DFT results

HfSiO4 (I41/amd), F on O's site, net spin 1 μB at charge 0 and 0 μB at charge -1 by HISS (remark: one charge is never the lowest (negative U); such barriers missed their lab check, and real ones can be far lower) -> classical capture barrier from the configuration-coordinate curves (electron capture at charge 0) 0.05 eV, Marcus capture barrier (electron capture at charge 0) 0.04 eV, Marcus capture barrier (hole capture at charge -1) 1.46 eV
monoclinic ZrO2 (P21/c), N on O's site, on the O site with 3 Zr neighbours at a mean 2.09 Å, net spin 1 μB at charge +2 and 0 μB at charge +1, in a metastable form at charge +2 by HSE06 (remark: one charge is never the lowest (negative U); such barriers missed their lab check, and real ones can be far lower) -> classical capture barrier from the configuration-coordinate curves (electron capture at charge +2) 1.20 eV, Marcus capture barrier (electron capture at charge +2) 1.01 eV
monoclinic gallium sesquioxide, gold incorporated on the gallium sublattice, on the Ga site with 6 O neighbours at a mean 2.00 Å, net spin 1 μB at charge -1 and 0 μB at charge -2 by HSE06 (remark: it has rearranged away from the named sites; a lower electronic state was found; one vibration describes it poorly; the host also self-traps holes; such barriers missed their lab check, and real ones can be far lower) -> classical capture barrier from the configuration-coordinate curves (hole capture at charge -2) 2.09 eV, Marcus capture barrier (hole capture at charge -2) 0.48 eV
periclase (magnesium monoxide), chromium incorporated on the magnesium sublattice, net spin 3 μB at charge +1 and 4 μB at charge 0 by DD-r2SCAN (remark: from an extrapolated curve; such barriers missed their lab check, and real ones can be far lower) -> classical capture barrier from the configuration-coordinate curves (electron capture at charge +1) 0.27 eV
alpha-aluminum(III) oxide, nickel incorporated on the aluminum sublattice, net spin 2 μB at charge -1 and 1 μB at charge -2 by DD-r2SCAN (remark: such barriers missed their lab check, and real ones can be far lower) -> classical capture barrier from the configuration-coordinate curves (electron capture at charge -1) 0.00 eV, Marcus capture barrier (electron capture at charge -1) 0.00 eV
wurtzite aluminium nitride (No. 186), vacancy-scandium pair (Vac_Al–Sc_Al), net spin 1 μB at charge -2 and 0 μB at charge -3, in a metastable form at charge -2 by HSE06 (remark: the carrier changes its orbital on the way; such barriers missed their lab check, and real ones can be far lower) -> classical capture barrier from the configuration-coordinate curves (electron capture at charge -2) 1.25 eV, Marcus capture barrier (electron capture at charge -2) 1.38 eV, Marcus capture barrier (hole capture at charge -3) 1.25 eV
wurtzite GaN (P63mc), Cd on Ga's site next to Cd on Ga's site, net spin 3 μB at charge +1 and 2 μB at charge 0 by HSE06 (remark: the spin is unsure; such barriers missed their lab check, and real ones can be far lower) -> classical capture barrier from the configuration-coordinate curves (hole capture at charge 0) 0.05 eV
diamond cubic elemental silicon (No. 227), selenium-nitrogen pair (Se_Si–N_Si), net spin 0 μB at charge +1 and 1 μB at charge 0 by HSE06 (remark: depends on the cell's size; such barriers missed their lab check, and real ones can be far lower) -> classical capture barrier from the configuration-coordinate curves (electron capture at charge +1) 0.07 eV, Marcus capture barrier (electron capture at charge +1) 0.04 eV
zircon (ZrSiO4), phosphorus incorporated on the silicon sublattice, net spin 1 μB at charge 0 and 0 μB at charge -1, in a metastable form at charge 0 by r²SCAN (remark: one charge is never the lowest (negative U); it has rearranged away from the named sites; a lower electronic state was found; one vibration describes it poorly; such barriers missed their lab check, and real ones can be far lower) -> classical capture barrier from the configuration-coordinate curves (electron capture at charge 0) 0.15 eV, Marcus capture barrier (electron capture at charge 0) 0.09 eV, classical capture barrier from the configuration-coordinate curves (hole capture at charge -1) 0.54 eV, Marcus capture barrier (hole capture at charge -1) 0.30 eV
zinc-blende cadmium(II) telluride, molybdenum incorporated on the cadmium sublattice, net spin 2 μB at charge +2 and 3 μB at charge +1 by DD-r2SCAN (remark: from an extrapolated curve; such barriers missed their lab check, and real ones can be far lower) -> classical capture barrier from the configuration-coordinate curves (electron capture at charge +2) 0.74 eV, classical capture barrier from the configuration-coordinate curves (hole capture at charge +1) 0.02 eV
hexagonal lanthanum sesquioxide (No. 164), nitrogen incorporated on the oxygen sublattice, net spin 2 μB at charge +3 and 1 μB at charge +2 by HISS (remark: one charge is never the lowest (negative U); from an extrapolated curve; such barriers missed their lab check, and real ones can be far lower) -> classical capture barrier from the configuration-coordinate curves (electron capture at charge +3) 1.34 eV
rutile germanium(IV) oxide (No. 136), nitrogen incorporated on the oxygen sublattice, net spin 1 μB at charge 0 and 0 μB at charge -1 by HSE06 (remark: from an extrapolated curve; such barriers missed their lab check, and real ones can be far lower) -> classical capture barrier from the configuration-coordinate curves (hole capture at charge -1) 0.26 eV
wurtzite zinc monoxide (No. 186), rhenium incorporated on the zinc sublattice, net spin 2 μB at charge +3 and 3 μB at charge +2 by r²SCAN (remark: from an extrapolated curve; such barriers missed their lab check, and real ones can be far lower) -> classical capture barrier from the configuration-coordinate curves (electron capture at charge +3) 0.21 eV, Marcus capture barrier (electron capture at charge +3) 0.23 eV, Marcus capture barrier (hole capture at charge +2) 0.01 eV
bixbyite yttrium sesquioxide, yttrium vacancy defect, on the Y site with 6 O neighbours at a mean 2.28 Å, net spin 1 μB at charge 0 and 0 μB at charge -1 by DD-r2SCAN (remark: one charge is never the lowest (negative U); the host also self-traps holes; from an extrapolated curve; such barriers missed their lab check, and real ones can be far lower) -> classical capture barrier from the configuration-coordinate curves (hole capture at charge -1) 0.21 eV
m-hafnium(IV) oxide, vacancy-scandium pair (Vac_O–Sc_Hf), on the O site with 3 Hf neighbours at a mean 2.08 Å, net spin 0 μB at charge +1 and 1 μB at charge 0, in a metastable form at charge 0 by HSE06 (remark: from an extrapolated curve; such barriers missed their lab check, and real ones can be far lower) -> classical capture barrier from the configuration-coordinate curves (electron capture at charge +1) 0.03 eV
4H-carborundum, oxygen-carbon pair (O_i–C_i), net spin 1 μB at charge +1 and 0 μB at charge 0 by HSE06 (remark: from an extrapolated curve; such barriers missed their lab check, and real ones can be far lower) -> classical capture barrier from the configuration-coordinate curves (hole capture at charge 0) 0.63 eV